Relaxed structures from a DFT study of these cases:
- dicarbonyl(methylcyclopentadienyl)(nitrosyl)molybdenum adsorbed on a full inhibitor layer of acetic acid (bound by AcOH + OH* → C2H3O2* + H2O; 3.4 per nm²) on amorphous SiO2 with 4.1 OH per nm²
- the reaction [C2H3O2]* + Mo(MeCp)(CO)2(NO) → [C2H3O2]Mo(MeCp)(CO)(NO)* + CO (Mo(MeCp)(CO)2(NO) = dicarbonyl(methylcyclopentadienyl)(nitrosyl)molybdenum) at a full inhibitor layer of acetic acid (bound by AcOH + OH* → C2H3O2* + H2O; 3.4 per nm²) on amorphous SiO2 with 4.1 OH per nm²
- the reaction Mo(MeCp)(CO)2(NO) → Mo(MeCp)(CO)(NO)* + CO (Mo(MeCp)(CO)2(NO) = dicarbonyl(methylcyclopentadienyl)(nitrosyl)molybdenum) at a full inhibitor layer of acetic acid (bound by AcOH + OH* → C2H3O2* + H2O; 3.4 per nm²) on amorphous SiO2 with 4.1 OH per nm²
- the reaction O-H* + Mo(MeCp)(CO)2(NO) → O-Mo(CO)2(NO)* + MeCpH (Mo(MeCp)(CO)2(NO) = dicarbonyl(methylcyclopentadienyl)(nitrosyl)molybdenum) at a full inhibitor layer of acetic acid (bound by AcOH + OH* → C2H3O2* + H2O; 3.4 per nm²) on amorphous SiO2 with 4.1 OH per nm²
- dicarbonyl(methylcyclopentadienyl)(nitrosyl)molybdenum adsorbed on a full inhibitor layer of acetic acid (bound by AcOH + OH* → C2H3O2* + H2O; 3.4 per nm²), less one molecule per cell, on amorphous SiO2 with 4.1 OH per nm²
- the reaction O-H* + Mo(MeCp)(CO)2(NO) → O-Mo(CO)2(NO)* + MeCpH (Mo(MeCp)(CO)2(NO) = dicarbonyl(methylcyclopentadienyl)(nitrosyl)molybdenum) at a full inhibitor layer of acetic acid (bound by AcOH + OH* → C2H3O2* + H2O; 3.4 per nm²), less one molecule per cell, on amorphous SiO2 with 4.1 OH per nm²
- the reaction [C2H3O2]* + Mo(MeCp)(CO)2(NO) → [C2H3O2]Mo(MeCp)(CO)(NO)* + CO (Mo(MeCp)(CO)2(NO) = dicarbonyl(methylcyclopentadienyl)(nitrosyl)molybdenum) at a full inhibitor layer of acetic acid (bound by AcOH + OH* → C2H3O2* + H2O; 3.4 per nm²), less one molecule per cell, on amorphous SiO2 with 4.1 OH per nm²
- the reaction Mo(MeCp)(CO)2(NO) → Mo(MeCp)(CO)(NO)* + CO (Mo(MeCp)(CO)2(NO) = dicarbonyl(methylcyclopentadienyl)(nitrosyl)molybdenum) at a full inhibitor layer of acetic acid (bound by AcOH + OH* → C2H3O2* + H2O; 3.4 per nm²), less one molecule per cell, on amorphous SiO2 with 4.1 OH per nm²

They can include metastable forms and reference structures, such as a clean host or a free molecule. Learned potentials proposed many of the starting structures, and made any amorphous part.

A slab (C18H29MoNO68Si29), relaxed in r2SCAN+rVV10 with the first 34 atoms held:
146
Lattice="12.0481 0 0 -0.1842 12.0409 0 0 0 30" pbc="T T F"
H 6.495 8.504 6
H 1.397 2.37 6.221
H 5.891 4.253 6.189
H 11.44 11.547 6.235
O 0.269 11.591 6.618
O 0.771 2.226 6.933
O 8.161 3.645 7.092
H 10.633 4.226 7.212
Si 6.606 3.958 7.436
Si 6.571 8.685 7.449
Si 0.771 0.764 7.654
O 7.192 10.182 7.744
H 2.94 4.14 7.884
Si 9.444 3.98 8.027
O 5.941 2.668 8.148
O 7.549 7.546 8.092
O 5.076 8.57 8.086
O 2.237 0.405 8.21
O 6.488 5.182 8.481
O 9.145 0.083 8.704
O 11.695 0.874 8.784
O 9.067 5.368 8.81
O 3.884 10.753 8.875
O 9.703 2.679 8.951
Si 7.654 6.183 8.968
Si 7.948 10.878 9.001
Si 3.326 0.06 9.346
Si 10.2 1.178 9.301
Si 4.285 9.267 9.312
O 8.806 9.659 9.647
O 2.968 8.441 9.835
O 6.863 11.426 10.101
O 5.329 9.28 10.562
O 2.308 11.819 10.685
Si 3.009 4.297 9.329
O 3.009 5.892 9.469
O 4.47 1.164 9.66
Si 5.356 2.517 9.658
O 4.38 3.748 9.989
O 1.801 3.577 10.136
O 7.31 6.463 10.516
Si 2.847 7.023 10.581
O 6.543 2.631 10.766
O 10.35 1.113 10.908
Si 9.205 9.484 11.213
O 1.411 6.779 11.297
O 10.687 10.024 11.478
O 11.748 3.294 11.57
O 4.137 7.034 11.583
Si 1.321 3.316 11.665
O 9.024 7.969 11.731
Si 7.107 11.487 11.711
O 9.043 3.183 11.764
Si 10.464 2.385 11.92
Si 7.683 7.086 11.949
Si 4.979 8.398 11.922
Si 7.603 2.455 11.972
Si 2.01 0.286 12.14
O 7.93 0.877 12.071
O 8.175 10.359 12.085
O 1.968 1.919 12.211
O 0.326 11.816 12.385
O 6.416 7.944 12.521
O 1.766 4.575 12.613
O 5.87 11.295 12.741
Si 1.221 6.108 12.775
Si 11.399 10.616 12.805
O 4.01 9.248 12.887
O 8.005 5.922 13.012
O 2.771 11.606 13.24
O 10.737 1.855 13.419
O 7.043 2.848 13.448
O 11.758 6.055 13.39
O 0.181 9.353 13.372
O 1.945 7.243 13.699
H 5.447 5.322 13.796
O 10.275 11.278 13.798
Si 3.368 10.28 13.961
Si 10.23 0.718 14.43
Si 1.13 8.499 14.367
Si 5.905 11.369 14.384
Si 8.55 5.702 14.511
O 9.163 4.217 14.621
H 4.124 6.158 14.67
O 8.712 1.114 14.828
Si 7.328 1.954 14.784
C 5.077 5.645 14.771
O 6.152 0.858 14.851
Si 11.307 6.486 14.902
O 9.721 6.776 14.879
O 2.276 9.509 14.883
O 7.202 10.463 14.853
O 4.548 10.736 14.953
H 4.946 4.74 15.369
C 6.077 6.527 15.439
O 0.101 7.783 15.414
H 9.454 3.909 15.501
O 1.622 4.952 15.534
O 7.328 5.959 15.567
H 9.475 9.547 15.584
O 11.069 0.821 15.839
O 5.866 7.609 15.909
O 11.502 5.261 16.002
O 2.656 0.783 16.137
O 7.064 2.88 16.12
O -0.088 10.895 16.083
C 0.654 4.65 16.186
C 7.609 10.428 16.151
H 8.308 8.46 16.32
C 8.725 9.468 16.37
C 11.438 11.858 16.578
H 3.951 8.825 16.959
O 7.085 11.107 16.998
N 2.966 0.222 17.121
H 11.783 2.963 17.073
O 9.044 3.23 17.119
C 7.832 3.273 17.149
H 1.519 3.039 17.266
C 0.594 3.61 17.251
H 9.167 9.627 17.351
H 1.326 9.218 17.492
C 3.518 9.055 17.921
C 11.483 0.082 18.04
H 6.768 4.857 18.009
H 0.434 4.095 18.216
C 2.135 9.249 18.207
H 10.43 0.254 18.277
H 12.02 0.995 18.3
C 7.033 3.831 18.277
H 6.116 3.268 18.424
H 6.248 9.157 18.357
Mo 3.191 11.32 18.616
H 11.7 11.293 18.612
C 5.073 0.261 18.898
O 6.06 0.817 19.1
C 4.254 9.216 19.125
H 7.633 3.847 19.182
C 5.72 8.996 19.294
H 5.901 7.967 19.616
C 2.012 9.536 19.589
C 2.47 0.603 19.75
H 6.144 9.661 20.047
H 1.093 9.715 20.126
C 3.322 9.526 20.158
O 1.891 1.357 20.406
H 3.567 9.686 21.198

A slab (C18H29MoNO68Si29), relaxed in r2SCAN+rVV10 with the first 34 atoms held:
146
Lattice="12.0481 0 0 -0.1842 12.0409 0 0 0 30" pbc="T T F"
H 6.495 8.504 6
H 1.397 2.37 6.221
H 5.891 4.253 6.189
H 11.44 11.547 6.236
O 0.269 11.591 6.618
O 0.771 2.226 6.933
O 8.161 3.645 7.092
H 10.633 4.226 7.212
Si 6.606 3.958 7.436
Si 6.571 8.685 7.449
Si 0.771 0.764 7.654
O 7.192 10.182 7.744
H 2.94 4.14 7.884
Si 9.444 3.98 8.027
O 5.941 2.668 8.148
O 7.549 7.546 8.092
O 5.076 8.57 8.086
O 2.237 0.405 8.21
O 6.488 5.182 8.481
O 9.145 0.083 8.704
O 11.695 0.874 8.784
O 9.067 5.368 8.81
O 3.884 10.753 8.875
O 9.703 2.679 8.951
Si 7.654 6.183 8.968
Si 7.948 10.878 9.001
Si 3.326 0.06 9.346
Si 10.2 1.178 9.301
Si 4.285 9.267 9.312
O 8.806 9.659 9.647
O 2.968 8.441 9.835
O 6.863 11.426 10.101
O 5.329 9.28 10.562
O 2.308 11.819 10.685
Si 3.005 4.3 9.329
O 3 5.894 9.475
O 4.47 1.165 9.662
Si 5.353 2.52 9.656
O 4.375 3.75 9.987
O 1.797 3.582 10.138
O 7.311 6.461 10.52
Si 2.844 7.026 10.588
O 6.541 2.642 10.764
O 10.348 1.111 10.908
Si 9.21 9.475 11.211
O 1.415 6.788 11.317
O 10.698 10.009 11.463
O 11.745 3.295 11.571
O 4.138 7.036 11.586
Si 1.317 3.323 11.667
O 9.016 7.965 11.736
Si 7.117 11.481 11.709
O 9.046 3.181 11.764
Si 10.465 2.382 11.921
Si 4.978 8.402 11.918
Si 7.603 2.461 11.966
Si 7.673 7.082 11.961
Si 2.009 0.294 12.136
O 7.915 0.88 12.066
O 8.197 10.368 12.086
O 1.965 1.924 12.211
O 0.329 11.813 12.377
O 6.412 7.959 12.524
O 1.762 4.576 12.622
O 5.89 11.255 12.745
Si 1.223 6.11 12.794
Si 11.411 10.602 12.789
O 4.002 9.258 12.876
O 7.974 5.927 13.038
O 2.776 11.633 13.247
O 0.207 9.343 13.339
O 10.743 1.842 13.416
O 7.052 2.851 13.447
O 11.759 6.063 13.402
O 1.955 7.234 13.727
O 10.286 11.257 13.786
Si 3.362 10.291 13.949
H 5.641 4.766 14.136
Si 10.238 0.694 14.417
Si 1.134 8.507 14.369
Si 5.909 11.361 14.382
Si 8.541 5.74 14.539
H 5.018 6.372 14.466
O 9.155 4.255 14.648
O 6.138 0.859 14.808
O 8.708 1.069 14.787
Si 7.338 1.929 14.762
O 9.708 6.837 14.846
C 5.214 5.397 14.918
Si 11.285 6.522 14.9
O 2.281 9.519 14.87
O 7.177 10.458 14.933
O 4.55 10.728 14.947
H 4.284 4.97 15.285
O 0.092 7.809 15.406
H 9.369 3.93 15.551
O 1.569 4.936 15.566
O 7.411 6.064 15.672
H 9.478 9.577 15.714
O 11.045 0.802 15.845
O 11.459 5.315 16.024
C 6.187 5.563 16.04
O -0.005 10.928 15.975
O 7.167 2.805 16.13
H 2.887 6.995 16.121
C 0.586 4.678 16.222
C 7.636 10.528 16.217
H 8.28 8.526 16.431
C 8.708 9.531 16.485
C 11.52 11.856 16.527
H 4.752 8.897 16.556
H 11.774 2.929 17.03
O 7.187 11.32 17.01
O 9.145 3.182 17.11
C 3.368 7.222 17.059
C 7.972 2.901 17.216
O 5.974 5.344 17.198
C 0.498 3.653 17.298
C 4.364 8.205 17.289
H 1.46 3.164 17.428
O 2.652 11.702 17.423
H 9.138 9.691 17.47
C 2.563 10.642 17.865
C 11.689 0.068 17.999
H 0.334 0.882 18.219
H 0.168 4.123 18.227
H 10.697 0.386 18.317
C 3.137 6.549 18.288
O 11.549 8.612 18.326
H 2.442 5.737 18.445
N 0.665 8.723 18.437
H 6.865 1.625 18.467
C 7.249 2.648 18.486
H 6.394 3.324 18.536
H 11.826 11.22 18.532
Mo 2.473 8.805 18.59
C 4.768 8.144 18.653
H 6.041 9.869 18.795
H 6.817 8.337 19.201
H 7.91 2.796 19.335
C 3.987 7.118 19.268
C 5.886 8.907 19.284
H 4.062 6.811 20.3
H 5.702 9.084 20.344
C 2.377 9.548 20.413
O 2.352 9.948 21.494

A slab (C18H29MoNO68Si29), relaxed in r2SCAN+rVV10 with the first 34 atoms held:
146
Lattice="12.0481 0 0 -0.1842 12.0409 0 0 0 30" pbc="T T F"
H 6.495 8.504 6
H 1.397 2.37 6.221
H 5.891 4.253 6.189
H 11.44 11.547 6.235
O 0.269 11.591 6.618
O 0.771 2.226 6.933
O 8.161 3.645 7.092
H 10.633 4.226 7.212
Si 6.606 3.958 7.436
Si 6.571 8.685 7.449
Si 0.771 0.764 7.654
O 7.192 10.182 7.744
H 2.94 4.14 7.884
Si 9.444 3.98 8.027
O 5.941 2.668 8.148
O 7.549 7.546 8.092
O 5.076 8.57 8.086
O 2.237 0.405 8.21
O 6.488 5.182 8.481
O 9.145 0.083 8.704
O 11.695 0.874 8.784
O 9.067 5.368 8.81
O 3.884 10.753 8.875
O 9.703 2.679 8.951
Si 7.654 6.183 8.968
Si 7.948 10.878 9.001
Si 3.326 0.06 9.346
Si 10.2 1.178 9.301
Si 4.285 9.267 9.312
O 8.806 9.659 9.647
O 2.968 8.441 9.835
O 6.863 11.426 10.101
O 5.329 9.28 10.562
O 2.308 11.819 10.685
Si 3.009 4.297 9.329
O 3.01 5.892 9.469
O 4.47 1.164 9.66
Si 5.356 2.517 9.658
O 4.379 3.748 9.99
O 1.801 3.578 10.135
O 7.31 6.464 10.516
Si 2.847 7.023 10.581
O 6.542 2.631 10.768
O 10.35 1.112 10.908
Si 9.205 9.484 11.213
O 1.411 6.779 11.297
O 10.688 10.023 11.474
O 11.747 3.293 11.569
O 4.136 7.035 11.584
Si 1.321 3.317 11.665
O 9.023 7.969 11.732
Si 7.108 11.487 11.712
O 9.044 3.182 11.763
Si 10.464 2.384 11.92
Si 7.682 7.087 11.949
Si 4.979 8.399 11.922
Si 7.603 2.455 11.973
Si 2.01 0.288 12.139
O 7.93 0.877 12.072
O 8.176 10.36 12.085
O 1.969 1.92 12.211
O 0.325 11.818 12.382
O 6.416 7.946 12.521
O 1.765 4.575 12.614
O 5.871 11.294 12.742
Si 1.221 6.108 12.776
Si 11.401 10.615 12.8
O 4.009 9.252 12.886
O 8.002 5.923 13.011
O 2.769 11.611 13.243
O 10.738 1.851 13.417
O 11.758 6.058 13.39
O 0.188 9.353 13.363
O 7.048 2.847 13.451
O 1.946 7.242 13.7
H 5.426 5.322 13.808
O 10.279 11.274 13.797
Si 3.367 10.283 13.961
Si 10.235 0.713 14.429
Si 1.131 8.501 14.364
Si 5.906 11.368 14.386
Si 8.555 5.696 14.507
O 9.183 4.216 14.605
H 4.124 6.176 14.695
O 8.717 1.108 14.829
Si 7.334 1.95 14.784
C 5.071 5.651 14.787
O 6.156 0.858 14.852
Si 11.304 6.491 14.9
O 9.718 6.778 14.878
O 2.277 9.508 14.882
O 7.203 10.464 14.856
O 4.548 10.738 14.954
H 4.935 4.746 15.386
C 6.092 6.52 15.439
O 0.098 7.79 15.409
H 9.462 3.901 15.487
O 1.622 4.956 15.53
O 7.33 5.926 15.566
H 9.48 9.572 15.601
O 11.074 0.817 15.838
O 5.906 7.614 15.894
O 11.504 5.27 16.004
O 7.082 2.872 16.124
O -0.072 10.895 16.069
C 0.653 4.656 16.184
C 7.596 10.424 16.158
O 2.669 0.748 16.255
H 8.326 8.467 16.33
C 8.727 9.482 16.383
C 11.461 11.858 16.57
H 3.986 8.79 16.934
O 7.051 11.087 17.005
H 11.761 2.995 17.101
O 9.072 3.247 17.098
C 7.86 3.264 17.148
N 2.966 0.155 17.225
H 1.505 3.021 17.235
C 0.596 3.616 17.249
H 1.348 9.132 17.444
H 9.16 9.648 17.366
C 3.536 8.973 17.899
C 11.535 0.088 18.033
H 6.507 4.641 17.987
H 0.483 4.107 18.219
C 2.146 9.14 18.171
H 10.491 0.274 18.291
H 0.042 0.995 18.279
C 7.062 3.755 18.305
H 6.272 9.217 18.431
H 6.337 3 18.604
H 11.755 11.296 18.6
Mo 3.18 11.198 18.687
C 5.055 0.129 19.031
H 7.719 4.007 19.131
C 4.25 9.087 19.122
O 6.044 0.67 19.263
C 5.718 8.885 19.306
H 5.928 7.823 19.46
C 1.998 9.366 19.562
C 2.442 0.43 19.868
H 1.068 9.512 20.09
C 3.299 9.341 20.152
H 6.087 9.429 20.176
O 1.853 1.153 20.551
H 3.525 9.46 21.201

A slab (C10H22O65Si29), relaxed in r2SCAN+rVV10 with the first 34 atoms held:
126
Lattice="12.0481 0 0 -0.1842 12.0409 0 0 0 27.5" pbc="T T F"
H 6.495 8.504 6
H 1.397 2.37 6.221
H 5.891 4.253 6.189
H 11.44 11.547 6.235
O 0.269 11.591 6.618
O 0.771 2.226 6.933
O 8.161 3.645 7.092
H 10.633 4.226 7.212
Si 6.606 3.958 7.436
Si 6.571 8.685 7.449
Si 0.771 0.764 7.654
O 7.192 10.182 7.743
H 2.94 4.14 7.884
Si 9.444 3.98 8.027
O 5.941 2.668 8.148
O 7.549 7.546 8.092
O 5.076 8.57 8.086
O 2.237 0.405 8.21
O 6.488 5.182 8.481
O 9.145 0.083 8.704
O 11.695 0.874 8.784
O 9.067 5.368 8.81
O 3.884 10.753 8.875
O 9.703 2.679 8.951
Si 7.654 6.183 8.968
Si 7.948 10.878 9
Si 3.326 0.06 9.347
Si 10.2 1.178 9.301
Si 4.285 9.267 9.312
O 8.806 9.659 9.647
O 2.968 8.441 9.835
O 6.863 11.426 10.101
O 5.329 9.28 10.562
O 2.308 11.819 10.685
Si 3.003 4.295 9.329
O 2.998 5.89 9.476
O 4.472 1.164 9.659
Si 5.353 2.519 9.655
O 4.375 3.749 9.989
O 1.797 3.571 10.135
O 7.306 6.461 10.515
Si 2.843 7.025 10.584
O 6.543 2.645 10.761
O 10.338 1.104 10.908
Si 9.2 9.482 11.215
O 1.406 6.788 11.304
O 10.686 10.002 11.487
O 11.747 3.279 11.574
O 4.132 7.038 11.587
Si 1.32 3.307 11.665
O 9.013 7.969 11.733
Si 7.104 11.487 11.712
O 9.05 3.179 11.762
Si 10.464 2.372 11.923
Si 7.674 7.084 11.949
Si 4.974 8.403 11.927
Si 7.602 2.467 11.965
Si 2.001 0.285 12.137
O 7.906 0.885 12.077
O 8.189 10.376 12.091
O 1.974 1.918 12.216
O 0.306 11.819 12.304
O 6.412 7.947 12.521
O 1.756 4.573 12.61
O 5.872 11.272 12.743
Si 1.213 6.102 12.775
Si 11.417 10.621 12.787
O 4.009 9.243 12.907
O 7.994 5.92 13.011
O 2.755 11.586 13.225
O 10.734 1.834 13.422
O 7.056 2.877 13.443
O 11.748 6.066 13.389
O 0.221 9.378 13.368
O 1.947 7.223 13.711
H 5.409 5.306 13.786
O 10.334 11.261 13.843
Si 3.356 10.28 13.973
Si 10.223 0.706 14.441
Si 1.145 8.491 14.36
Si 5.886 11.383 14.384
Si 8.543 5.696 14.509
O 9.201 4.23 14.61
H 4.105 6.12 14.703
O 6.126 0.888 14.803
O 8.699 1.095 14.809
Si 7.327 1.953 14.756
C 5.062 5.611 14.776
Si 11.281 6.511 14.891
O 9.697 6.799 14.871
O 2.274 9.5 14.905
O 7.172 10.5 14.914
O 4.524 10.773 14.96
O 0.977 0.278 15.233
H 4.955 4.694 15.362
C 6.076 6.495 15.421
O 0.081 7.81 15.396
H 9.43 3.902 15.504
O 1.581 4.904 15.508
O 7.316 5.895 15.566
H 9.419 9.582 15.704
O 5.89 7.597 15.846
O 10.949 0.76 15.931
O 11.484 5.304 16.013
C 0.179 0.356 16.133
O 7.115 2.843 16.124
C 0.61 4.651 16.177
C 7.576 10.524 16.217
H 8.207 8.533 16.42
C 8.653 9.529 16.478
O 7.09 11.276 17.023
H 11.671 3.038 17.148
O 9.107 3.23 17.086
H 1.422 3.001 17.237
C 7.904 3.104 17.176
C 0.534 3.626 17.258
H 9.074 9.689 17.467
C 0.446 0.004 17.559
H 1.331 11.949 17.724
H 11.826 11.087 17.766
H 0 0.738 18.229
H 0.463 4.138 18.221
H 6.387 4.045 18.304
C 7.127 3.253 18.438
H 6.58 2.328 18.63
H 7.787 3.49 19.265

A slab (C18H29MoNO68Si29), relaxed in r2SCAN+rVV10 with the first 34 atoms held:
146
Lattice="12.0481 0 0 -0.1842 12.0409 0 0 0 30" pbc="T T F"
H 6.495 8.504 6
H 1.397 2.37 6.221
H 5.891 4.253 6.189
H 11.44 11.547 6.236
O 0.269 11.591 6.618
O 0.771 2.226 6.933
O 8.161 3.645 7.092
H 10.633 4.226 7.212
Si 6.606 3.958 7.436
Si 6.571 8.685 7.449
Si 0.771 0.764 7.654
O 7.192 10.182 7.744
H 2.94 4.14 7.884
Si 9.444 3.98 8.027
O 5.941 2.668 8.148
O 7.549 7.546 8.092
O 5.076 8.57 8.086
O 2.237 0.405 8.21
O 6.488 5.182 8.481
O 9.145 0.083 8.704
O 11.695 0.874 8.784
O 9.067 5.368 8.81
O 3.884 10.753 8.875
O 9.703 2.679 8.951
Si 7.654 6.183 8.968
Si 7.948 10.878 9.001
Si 3.326 0.06 9.346
Si 10.2 1.178 9.301
Si 4.285 9.267 9.312
O 8.806 9.659 9.647
O 2.968 8.441 9.835
O 6.863 11.426 10.101
O 5.329 9.28 10.562
O 2.308 11.819 10.685
Si 3.008 4.304 9.324
O 3.016 5.898 9.457
O 4.474 1.165 9.66
Si 5.353 2.523 9.661
O 4.374 3.752 9.987
O 1.797 3.591 10.131
O 7.348 6.405 10.547
Si 2.839 7.023 10.574
O 6.52 2.661 10.798
O 10.312 1.087 10.909
Si 9.199 9.464 11.216
O 1.391 6.778 11.261
O 11.735 3.265 11.527
O 10.691 9.977 11.477
O 4.12 7.038 11.584
O 9.046 3.189 11.719
Si 1.306 3.317 11.652
O 8.995 7.96 11.75
Si 7.108 11.479 11.707
Si 10.452 2.375 11.893
Si 4.957 8.41 11.919
Si 7.604 2.489 11.982
Si 7.667 7.053 11.995
Si 1.981 0.293 12.125
O 7.851 0.894 12.113
O 8.225 10.403 12.088
O 1.964 1.928 12.202
O 0.281 11.836 12.271
O 6.4 7.963 12.483
O 1.69 4.585 12.61
Si 1.163 6.128 12.743
O 5.864 11.175 12.695
Si 11.415 10.621 12.766
O 3.986 9.237 12.908
O 7.934 5.985 13.186
O 2.71 11.573 13.214
O 11.678 6.148 13.308
O 10.686 1.886 13.414
O 0.221 9.398 13.371
O 7.201 2.933 13.506
O 1.923 7.242 13.663
H 5.192 6.061 13.799
O 10.356 11.284 13.833
Si 3.322 10.275 13.969
Si 5.857 11.344 14.323
Si 10.249 0.724 14.43
Si 1.132 8.487 14.356
O 6.112 0.877 14.613
Si 7.343 1.884 14.737
O 8.723 1.057 14.847
Si 8.181 6.278 14.795
Si 11.209 6.556 14.824
C 5.116 6.171 14.882
O 9.667 6.969 14.875
O 2.249 9.504 14.914
O 7.176 10.554 14.918
O 4.477 10.835 14.93
O 1.087 0.613 15.155
H 4.066 6.196 15.162
O 7.137 7.516 15.185
H 5.617 5.302 15.317
C 5.791 7.438 15.333
O 1.552 5.045 15.44
O 0.075 7.791 15.382
O 11.4 5.245 15.826
O 5.202 8.363 15.828
O 11.025 0.807 15.89
H 4.423 2.31 15.946
O 7.997 5.131 15.851
H 9.011 9.201 15.977
C 0.298 0.546 16.062
C 0.576 4.723 16.073
O 7.169 2.62 16.187
C 7.472 10.68 16.239
H 9.554 10.813 16.451
C 8.778 10.058 16.604
C 4.894 2.148 16.917
H 5.092 1.077 16.996
C 6.177 2.896 17.007
H 11.808 3.023 17.048
O 6.76 11.298 16.993
C 0.561 3.745 17.195
H 1.527 3.253 17.268
C 0.617 0.161 17.468
H 5.75 6.128 17.502
H 7.741 7.832 17.474
H 1.692 0.172 17.625
H 0.061 11.186 17.634
H 4.238 2.486 17.714
H 8.779 9.807 17.662
O 6.362 3.759 17.861
Mo 8.276 4.94 17.972
N 9.293 3.471 18.106
H 0.337 4.274 18.124
H 0.098 0.81 18.172
C 9.846 6.107 18.18
O 9.888 2.481 18.33
C 6.255 6.526 18.368
O 10.754 6.791 18.383
C 7.26 7.452 18.362
C 5.673 6.476 19.748
H 4.643 6.858 19.71
C 7.451 7.968 19.708
C 8.272 4.867 19.947
H 8.215 8.68 19.991
H 5.605 5.475 20.183
C 6.542 7.411 20.537
O 8.335 4.801 21.096
C 6.396 7.605 22
H 5.371 7.878 22.265
H 7.067 8.38 22.368
H 6.624 6.676 22.532

A slab (C12H21MoNO68Si29), relaxed in r2SCAN+rVV10 with the first 34 atoms held:
132
Lattice="12.0481 0 0 -0.1842 12.0409 0 0 0 30" pbc="T T F"
H 6.495 8.504 6
H 1.397 2.37 6.221
H 5.891 4.253 6.189
H 11.44 11.547 6.235
O 0.269 11.591 6.618
O 0.771 2.226 6.933
O 8.161 3.645 7.092
H 10.633 4.226 7.212
Si 6.606 3.958 7.436
Si 6.571 8.685 7.449
Si 0.771 0.764 7.654
O 7.192 10.182 7.744
H 2.94 4.14 7.884
Si 9.444 3.98 8.027
O 5.941 2.668 8.148
O 7.549 7.546 8.092
O 5.076 8.57 8.086
O 2.237 0.405 8.21
O 6.488 5.182 8.481
O 9.145 0.083 8.704
O 11.695 0.874 8.784
O 9.067 5.368 8.81
O 3.884 10.753 8.875
O 9.703 2.679 8.951
Si 7.654 6.183 8.968
Si 7.948 10.878 9.001
Si 3.326 0.06 9.346
Si 10.2 1.178 9.301
Si 4.285 9.267 9.312
O 8.806 9.659 9.647
O 2.968 8.441 9.835
O 6.863 11.426 10.101
O 5.329 9.28 10.562
O 2.308 11.819 10.685
Si 3.006 4.295 9.326
O 3.025 5.891 9.451
O 4.476 1.161 9.659
Si 5.355 2.517 9.66
O 4.371 3.742 9.991
O 1.791 3.588 10.135
O 7.311 6.445 10.529
Si 2.856 7.017 10.567
O 6.531 2.646 10.785
O 10.316 1.093 10.911
Si 9.21 9.47 11.213
O 1.415 6.768 11.265
O 10.697 9.989 11.49
O 11.743 3.253 11.57
O 4.144 7.03 11.571
Si 1.316 3.306 11.663
O 8.994 7.96 11.737
Si 7.105 11.463 11.709
O 9.038 3.172 11.765
Si 10.451 2.362 11.924
Si 4.956 8.414 11.917
Si 7.589 2.465 11.993
Si 7.644 7.091 11.967
Si 1.994 0.286 12.135
O 7.851 0.874 12.119
O 8.229 10.394 12.086
O 1.984 1.922 12.209
O 0.294 11.836 12.299
O 6.399 7.997 12.517
O 1.74 4.57 12.613
Si 1.199 6.106 12.741
O 5.872 11.13 12.701
Si 11.408 10.634 12.791
O 3.946 9.225 12.878
O 7.867 5.972 13.112
O 2.741 11.587 13.232
O 11.721 6.093 13.304
O 10.683 1.86 13.44
O 0.22 9.402 13.376
O 7.106 2.891 13.491
O 1.932 7.224 13.677
O 10.334 11.289 13.85
Si 3.328 10.266 13.965
H 5.481 5.782 14.125
Si 5.897 11.273 14.337
H 4.269 7.078 14.356
Si 1.13 8.482 14.353
Si 10.216 0.724 14.475
O 6.122 0.801 14.63
Si 8.346 5.998 14.663
O 9.684 6.938 14.724
Si 7.292 1.884 14.763
C 4.991 6.43 14.848
Si 11.231 6.533 14.803
O 8.697 1.104 14.892
H 4.501 2.948 14.86
O 2.26 9.486 14.908
O 7.198 10.442 14.911
O 4.526 10.71 14.934
O 1.013 0.414 15.223
O 0.071 7.782 15.365
O 8.492 4.655 15.454
H 4.417 5.821 15.549
O 1.521 4.903 15.579
O 7.267 6.843 15.673
C 5.934 7.253 15.663
O 10.971 0.781 15.945
O 11.375 5.271 15.856
H 9.484 9.841 15.898
C 4.539 2.95 15.954
C 0.221 0.432 16.133
O 6.942 2.662 16.169
C 0.493 4.672 16.172
C 7.514 10.589 16.242
H 4.376 1.918 16.266
H 3.764 3.612 16.33
C 5.88 3.414 16.406
O 5.62 8.172 16.356
C 8.686 9.765 16.638
H 8.367 8.722 16.651
O 6.029 4.466 17.018
O 6.88 11.323 16.952
H 11.502 3.104 17.165
C 0.331 3.734 17.321
C 0.512 0.062 17.548
H 1.23 3.138 17.454
Mo 7.999 5.394 17.461
H 9.026 10.055 17.628
H 1.584 0.026 17.715
H -0.092 11.109 17.729
C 9.573 6.509 17.821
O 10.481 7.161 18.107
H 0.02 0.745 18.24
H 0.141 4.319 18.224
N 8.723 4.185 18.551
C 7.176 6.311 19.019
O 9.241 3.385 19.232
O 6.723 6.857 19.921
